| Crystal | Symmetry | Case | Functional | Remark | Substitution energy [eV] |
|---|---|---|---|---|---|
| Zr4InN3 | P63/mmc | C substituting for N (site 2 of 2), 1 in 18 | TM | doubtful: it includes the strain energy of another functional's geometry | 1.38 |